When the (100) facet of HgK<sub>2</sub>GeSe<sub>4</sub> (I-42m) (7.9 Å thin film) is calculated with HISS, the ionization energy is 6.44 eV.

When PdPt<sub>2</sub>IrSi<sub>4</sub> (Pm) is calculated with PBEsol, the formation energy is -0.74 eV per atom.

We ran r²SCAN+D3(BJ) on a nanosheet of Au<sub>2</sub>MgF<sub>8</sub> (C2/m) (2 ML) and found that its ionization energy is 8.43 eV.

When the (111) surface of K2Po (Fm-3m) (14.3 Å film) is calculated with HSE12, the ionization energy is 4.05 eV.

We ran r²SCAN on the (001) facet of Ga<sub>4</sub>YMg<sub>2</sub> (C2/c) (5.7 Å thin film) and found that its density of states within about 0.2 eV of the Fermi level is 0.376 states/eV per atom.

When a neutral Ag interstitial (Ag<sub>i</sub>) in BiSnAg (R-3m) (relative to the pure elements, supercell of 24 atoms) is calculated with HSE06 (remark: doubtful: it includes the strain energy of another functional's geometry), the formation energy is 0.44 eV.

When Ag replacing Mn (Ag<sub>Mn</sub>) in Heusler Co<sub>2</sub>MnGe (1 of 8 replaced) is calculated with r²SCAN (remark: doubtful: the cells may be in different spin or electronic states, so their differences needn't come from the stated change), the substitution energy is 2.65 eV.

We ran PBEsol on BiSO (I4/mmm) and found that its elastic constant C33 is 116.0 GPa, its elastic constant C44 is 4.75 GPa and its Poisson's ratio (Hill average) is 0.379.

When CdPb<sub>2</sub>S<sub>3</sub> (Imm2) is calculated with PET-MAD-S 1.6 (machine-learned potential), the formation energy is -0.70 eV per atom.

We ran r²SCAN on Lu<sub>3</sub>Te<sub>2</sub>SeH<sub>3</sub> (R32) and found that its transverse speed of sound in a polycrystal is 2.545 km/s and its elastic Debye temperature is 322.4 K.

When Al<sub>5</sub>As<sub>4</sub>Bi (I-4) is calculated with r²SCAN+rVV10 (remark: doubtful), the electron effective mass is 0.32 electron masses.

We ran PBEsol+DMFT on Sb replacing As (Sb<sub>As</sub>) (4-fold site) in Ir<sub>4</sub>MnLa<sub>2</sub>As<sub>3</sub> (C222) (1 of 9 replaced) (remark: not the ground state) and found that its largest lasting moment of a d shell in the paramagnet is 3.564 μB and its largest instantaneous moment of a d shell is 3.720 μB.

When the (110) facet of Al<sub>3</sub>ZnCo<sub>2</sub> (P4/mmm) (8.1 Å thin film) is calculated with PBEsol, the density of states within about 0.2 eV of the Fermi level is 0.571 states/eV per atom, the spin polarisation near the Fermi level is -7.37 % and the largest spin moment on one atom is 0.134 μB.

When Ca4MgAg3 (P4/mmm) is calculated with HSE06, the density of states within about 0.4 eV of the Fermi level is 0.632 states/eV per atom.

We ran PET-MAD-S 1.6 (machine-learned potential) on Al<sub>2</sub>YLa (P4/mmm) and found that its shear modulus (Hill average) is 25.18 GPa, its Young's modulus (Hill average) is 65.12 GPa, its elastic constant C11 is 62.24 GPa, its elastic constant C12 is 41.53 GPa, its elastic constant C13 is 49.78 GPa and its elastic constant C33 is 72.49 GPa.

When the (110) facet of GaPd<sub>2</sub>Mg (Fm-3m) (6.5 Å thin film) is calculated with r²SCAN, the surface energy is 1.12 J/m².

When the (100) facet of ZnHg<sub>3</sub>CdTe<sub>5</sub> (Imm2) (9.1 Å thin film) is calculated with HSE06, the ionization energy is 5.43 eV.

When Ag replacing Ru (Ag<sub>Ru</sub>) (site 11 of 11) in Rh<sub>3</sub>Ru<sub>11</sub> (P3m1) (x_Ag = 9.09%) is calculated with PBEsol, the density of states within about 0.4 eV of the Fermi level is 0.916 states/eV per atom.

When In replacing Sn (In<sub>Sn</sub>) in SnGeSi<sub>4</sub> (P-3m1) (1 of 6 replaced) is calculated with MACE-MPA-0 (machine-learned potential), the substitution energy is 0.26 eV.

When Co6CuAg (Pmm2) is calculated with EAM (force field), the transverse speed of sound in a polycrystal is 2.353 km/s and the elastic Debye temperature is 343.6 K.

We ran WC on β-cristobalite SiO<sub>2</sub> (I-42d) and found that its elastic constant C44 is 23.87 GPa, its Poisson's ratio (Hill average) is 0.126, its longitudinal speed of sound in a polycrystal is 5.177 km/s, its transverse speed of sound in a polycrystal is 3.385 km/s and its elastic Debye temperature is 460.4 K. In experiments on SiO2 (amorphous), the transverse speed of sound is 3765 m/s (293 K, fused quartz). In experiments on SiO2 (amorphous, vitreous), the Poisson's ratio is 0.17 (298 K). In experiments on SiO2 (low quartz, P3121), the Debye temperature is 574 K (from elastic constants, from averaged shear and compressional velocities). In experiments on SiO2 (α-quartz, P3121), the longitudinal speed of sound is 6030 m/s (isotropic average, natural mineral).

We ran BEEF-vdW on LuAuSi (P-6m2) and found that its theoretical band gap is 0.00 eV.

We ran r²SCAN on In replacing Ge (In<sub>Ge</sub>) in Mg<sub>3</sub>Ge<sub>2</sub> (P4<sub>3</sub>2<sub>1</sub>2) (1 of 16 replaced) (remark: doubtful: it includes the strain energy of another functional's geometry) and found that its substitution energy is 0.22 eV.

We ran r²SCAN+rVV10 on a neutral Bi vacancy (V<sub>Bi</sub>) (7-fold site) in graţianite (Bi<sub>2</sub>MnS<sub>4</sub>) (relative to the pure elements, supercell of 28 atoms) (remark: not the ground state; doubtful: it includes the strain energy of another functional's geometry) and found that its formation energy is 2.70 eV.